IrO2 [P42/mnm], rutile-type structure, in tension along [001], other stresses relaxed by r²SCAN (remark: run without spin, though a magnetic state lies lower at the highest stress) → distance between the Ir-O neighbours that the load stretches most (at 12.5% tensile strain) 2.112 Å